DFT results

Q: What does r2SCAN meta-GGA give for 3C-SiC:V (F-43m, [V] = 1.5×10²¹ cm⁻³, 3.12% of C sites) (periodic impurity array (q = 0), undoped r2SCAN latt. params., site sym. 3m) (remark: not checked against measurements)?
A: The average distance from V to its nearest neighbors is 2.296 Å, the min. NN distance of V is 2.169 Å, the longest V nearest-neighbor bond length is 2.964 Å, the displacement of the V atom from its ideal lattice site is 1.33 Å, the total magnetization per dopant atom is 2.96 Bohr magnetons and the avg. NN bond length of the replaced host atom (undoped) is 1.887 Å.